{"formula": "orthorhombic perovskite LaGaO₃", "case": "ion: O, by: vacancy, directions: 3", "xc": "HSE06 (on a learned potential's structures, which DFT didn't relax again where its forces were small, with any size correction from that potential's own relaxations, and in HSE06's lattice)", "remark": "here with no correction for the supercell's size", "E_m(V_O) for 3D percolation (HSE06) [eV]": 0.39}
{"formula": "ordered Cd₀.₂₅Zn₀.₇₅O", "sg": "P4̄3m, No. 215", "case": "ion: O, by: vacancy, directions: 3", "xc": "HSE06 (on a learned potential's structures, which DFT didn't relax again where its forces were small, with any size correction from that potential's own relaxations, and in HSE06's lattice)", "remark": "here with no correction for the supercell's size", "E_m(V_O) for 3D percolation (HSE06) [eV]": 0.80}
{"formula": "Cu₂ThO₄", "sg": "I4₁/a, No. 88", "case": "ion: O, by: vacancy, directions: 3", "xc": "a search for hops corrected in HSE06 (with a learned potential, which alone relaxed some or all structures)", "E_m(V_O) for 3D percolation (HSE06) [eV]": 0.51}
{"formula": "La2NiO4", "sg": "Cmce", "xc": "a search for hops corrected in HSE06 (with a learned potential, which alone relaxed some or all structures)", "remark": "here with no correction for the supercell's size", "E_m(V_O) for 3D percolation (HSE06) [eV]": 0.86}
{"formula": "MgNi₂O₄", "sg": "I4₁/amd, No. 141", "xc": "HSE06 (on a learned potential's structures, which DFT didn't relax again where its forces were small, with any size correction from that potential's own relaxations, and in HSE06's lattice)", "remark": "here with no correction for the supercell's size", "E_m(V_O) for 3D percolation (HSE06) [eV]": 1.51}